DFT results

Ni3Cu3Sn2 intermetallic [No. 25], (001) biaxial strain, ε = -0.5%
functional: PBE
lattice parameter along the a axis: 4.287 Å
lattice parameter b: 5.402 Å
length of lattice vector c: 4.711 Å
volumetric mass density: 9.196 g/cm3
average nearest-neighbor distance: 2.607 Å
minimum distance from Cu to its nearest neighbors: 2.551 Å

InB3N4 [No. 25]
functional: PET-MAD-S 1.6 (machine-learned potential)
remark: doubtful: it includes the strain energy of another functional's geometry
enthalpy of formation: -0.17 eV per atom

LaTaP2Br2 [No. 166]
functional: r2SCAN
remark: doubtful: it includes the strain energy of another functional's geometry
enthalpy of formation: -0.68 eV per atom

Tl2CdSe2O6 [No. 166], lattice parameters set to K2CdSe2O6 values
functional: PW91
hole effective mass m_h* harmonically averaged over directions: 1.488 m_e